Computed values

gas-phase electron-impact dissociative ionization HfF(OH)3 + e⁻ → OH⁺ + HfF(OH)2 + 2e⁻ by r2SCAN-D4//ωB97X-D3(BJ) (remark: not checked against measurements) → thermochemical reaction threshold ΔE(0 K) 18.55 eV
the gas-phase dissociative ionization e⁻ + Si(OtBu)3 → Si(OtBu)2⁺ + OtBu + 2 e⁻ by PBE0-D3(BJ)//ωB97X-D3(BJ) (remark: not checked against measurements) → thermochemical reaction threshold ΔE(0 K) 10.68 eV
gas-phase dissociative ionization e⁻ + AsH2(tBu) → AsH(tBu)⁺ (rearranged) + H + 2 e⁻ by PBE0-D3(BJ)//ωB97X-D3(BJ) (remark: not checked against measurements) → thermochemical reaction threshold ΔE(0 K) 10.63 eV
the gas-phase dissociative electron attachment e⁻ + Me2S → SMe + CH3⁻, parent molecule: dimethyl sulfide by PBE0-D3(BJ)//ωB97X-D3(BJ) (remark: not checked against measurements) → thermochemical reaction threshold ΔE(0 K) 3.11 eV
polar dissociation of an isolated FeCl2(CO)3 molecule to FeCl2(CO)2⁻ and CO⁺ by electron impact by r2SCAN-D4//ωB97X-D3(BJ) (remark: not checked against measurements; a ground state's spin is unsure) → thermochemical reaction threshold ΔE(0 K) 10.95 eV
gas-phase dissociative ionization e⁻ + nPrNH2 → C2H5⁺ + CH2NH2 + 2 e⁻, parent molecule: propylamine by B2GP-PLYP-D3(BJ)//ωB97X-D3(BJ) (remark: this method's mean absolute error is over its lab check's limit) → thermochemical reaction threshold ΔE(0 K) 11.40 eV
gas-phase dissociative ionization e⁻ + MoO2(Me-amd)2 → MoO(Me-amd)2 + O⁺ + 2 e⁻, Me-amd: N,N'-dimethylacetamidinato by ωB97M-V//ωB97X-D3(BJ) (remark: not checked against measurements) → thermochemical reaction threshold ΔE(0 K) 18.58 eV
gas-phase reaction e + ZnFI → ZnF + I⁺ + 2e by ωB97M-V//ωB97X-D3(BJ) (remark: not checked against measurements) → thermochemical reaction threshold ΔE(0 K) 13.51 eV
gas-phase dissociative ionization e⁻ + SnEt2 → SnEt + C2H5⁺ + 2 e⁻ by ωB97M-V//ωB97X-D3(BJ) (remark: not checked against measurements) → thermochemical reaction threshold ΔE(0 K) 10.14 eV
gas-phase dissociative ionization e⁻ + ReMe → Re⁺ + CH3 + 2 e⁻ by ωB97M-V//ωB97X-D3(BJ) (remark: not checked against measurements; unsure, as CCSD(T) disagrees) → thermochemical reaction threshold ΔE(0 K) 10.01 eV
gas-phase ion-pair formation e⁻ + IrCp(NCMe) → Ir(NCMe)⁺ + Cp⁻ + e⁻, NCMe: acetonitrile by PBE0-D3(BJ)//ωB97X-D3(BJ) (remark: not checked against measurements) → thermochemical reaction threshold ΔE(0 K) 8.66 eV
gas-phase dissociative ionization e⁻ + Si(tBu)Cl3 → SiCl3 + tBu⁺ + 2 e⁻ by r2SCAN-D4//ωB97X-D3(BJ) (remark: not checked against measurements) → thermochemical reaction threshold ΔE(0 K) 10.01 eV
gas-phase ion-pair formation e⁻ + In(OMe)3 → In(OMe)2⁻ + OCH3⁺ (rearranged) + e⁻ by B2GP-PLYP-D3(BJ)//ωB97X-D3(BJ) (remark: not checked against measurements) → thermochemical reaction threshold ΔE(0 K) 7.44 eV
gas-phase dissociative ionization e⁻ + APTES → CH3CH2OSi(O)(OCH2CH3)CH2CH2CH2NH2 + C2H5⁺ + 2 e⁻, parent molecule: (3-aminopropyl)triethoxysilane by r2SCAN-D4//ωB97X-D3(BJ) (remark: not checked against measurements) → thermochemical reaction threshold ΔE(0 K) 11.68 eV
the gas-phase ion-pair formation e⁻ + ZrHF2 → ZrHF⁺ + F⁻ + e⁻ by CCSD(T)//ωB97X-D3(BJ) (remark: not checked against measurements) → thermochemical reaction threshold ΔE(0 K) 10.71 eV
electron-impact ion-pair formation from gas-phase HCOCl giving HCO⁺ and Cl⁻ by r2SCAN-D4//ωB97X-D3(BJ) (remark: not checked against measurements) → thermochemical reaction threshold ΔE(0 K) 8.45 eV